Calculated properties

Calculations on Cl at the S position (site 3 of 5) in monoclinic TaMo<sub>3</sub>S<sub>5</sub>Se<sub>3</sub> (Pm) (20% Cl substitution) with PBE (remark: doubtful: the average over energy may be far from the value at the Fermi level itself, and can even change the other way) yield a density of states within about 0.4 eV of the Fermi level of 0.025 states/eV per atom. Calculations on wurtzite CdTe (P63mc) with PBE yield a formation energy of -0.46 eV/atom. Experimentally, CdTe (zincblende, F-43m) has a formation enthalpy of -100.8 kJ/mol, or -0.5224 eV/atom (300 K). Calculations on a 2D slab of rhombohedral GeSb<sub>2</sub>Se<sub>4</sub> (R3m) (thickness 1 layer) with optB88-vdW yield a cleavage energy of 0.44 J/m2. With LDA, we obtain for neutral interstitial P in tetragonal KMgP (P4/nmm) (relative to the pure elements, supercell of 24 atoms) (remark: doubtful: it includes the strain energy of another functional's geometry) a formation energy of 1.61 eV. Calculations on HfTiO4 (Pnc2) with PBE yield a mean electronic relative permittivity of 5.700 and a long-wavelength refractive index (mean over directions) of 2.387. Experiment gives HfTiO4 (orthorhombic, Pbcn) a refractive index of 2.2 (film, at 550 nm, annealed, XPS Hf:Ti 0.38:0.62). Calculations on Na2TaNbO6 (R3) with PBE yield a formation energy of -2.58 eV/atom. With LDA, we obtain for trigonal Al<sub>6</sub>PN<sub>2</sub>As<sub>3</sub> (P31m) a volume of 17.1 Å³/atom. Calculations on monoclinic Ga<sub>2</sub>AlPAs<sub>2</sub> (Pm) with PET-MAD-S 1.6 (machine-learned potential) yield a shear modulus (Hill average) of 42.67 GPa and a Young's modulus (Hill average) of 106.1 GPa. With PBEsol, we obtain for In substituting for Zr in a sheet of HfZrN2Cl2 (1 in 4) a net spin moment of the cell of 1 μB and a largest spin moment on one atom of 0.414 μB. With PBEsol, we obtain for Al substituting for Zn (site 3 of 3) in Mg2Zn3O5 (Cm) (1 in 9) a substitution energy of -2.68 eV. Calculations on Au at the Ga position in trigonal SrGaAl<sub>2</sub>Si (P-3m1) (site fraction 1/8) with MACE-MPA-0 (machine-learned potential) yield a substitution energy of -0.70 eV. With PBEsol, we obtain for the (010) surface of AlBN2 (Cm) (4.1 Å film) a surface energy of 2.07 J/m2.